First-principles data

## Al2CoLaMg [P4/mmm], copper on the cobalt site, sublattice concentration 1/8
r2SCAN results
unit-cell parameter a: 4.590 Å
cell parameter along the c axis: 4.768 Å
mean dopant–neighbour distance over the 6 closest atoms: 2.382 Å
change in cell volume per atom: 0.918 %

## Cu4Zr3Si4 [C2/m], hafnium on the zirconium site (12-fold site), sublattice concentration 1/9
r2SCAN results
unit-cell parameter a: 7.477 Å
b: 13.05 Å
cell parameter along the c axis: 3.924 Å
mean dopant–neighbour distance over the 12 closest atoms: 2.843 Å
change in cell volume per atom: -0.264 %